DFT results

At the HISS level, a near-interface V_P-F defect in an Al$_{2}$O$_{3}$/In-terminated InP(001) stack (2.0 Å below interface 1 on the InP side, top Al$_{2}$O$_{3}$/cation-terminated InP(001) interface) (remark: one site in one model; shallow levels aren't counted; includes a wider rearrangement of the stack; its depth differs with its charge) shows a stable charge with the Fermi level at the VBM of InP of 2 e and a stable charge with the Fermi level at the CBM of InP of 0.00 e.